{"compound": "β-SbO2", "space_group": "C2/c", "method": "derived from r²SCAN and from AFQMC on cohesion (with the RPA's size correction)", "E_coh/V (AFQMC) [eV/Å³]": 0.330}
{"compound": "SrBe3O4", "space_group": "P-62c", "method": "derived from r²SCAN and from AFQMC on cohesion (with the RPA's size correction)", "E_coh/V (AFQMC) [eV/Å³]": 0.584}
{"compound": "MgGe(BO3)2", "space_group": "R-3", "method": "derived from r²SCAN and from AFQMC on cohesion (with the RPA's size correction)", "E_coh/V (AFQMC) [eV/Å³]": 0.685}
{"compound": "β-Li3PO4", "space_group": "Pmn21", "method": "derived from r²SCAN and from AFQMC on cohesion (with the RPA's size correction)", "E_coh/V (AFQMC) [eV/Å³]": 0.528}
{"compound": "orthorhombic BeSiN2", "method": "derived from r²SCAN and from AFQMC on cohesion (with the RPA's size correction)", "E_coh/V (AFQMC) [eV/Å³]": 0.710}
{"compound": "B2CN2", "space_group": "R3m", "method": "derived from r²SCAN and from AFQMC on cohesion (with the RPA's size correction)", "E_coh/V (AFQMC) [eV/Å³]": 1.17}
{"compound": "ilmenite-type MgGeO3", "method": "derived from r²SCAN and from AFQMC on cohesion (with the RPA's size correction)", "E_coh/V (AFQMC) [eV/Å³]": 0.533}
{"compound": "magnesium beryllium nitride MgBe2N2", "space_group": "P-3m1", "method": "derived from r²SCAN and from AFQMC on cohesion (with the RPA's size correction)", "E_coh/V (AFQMC) [eV/Å³]": 0.646}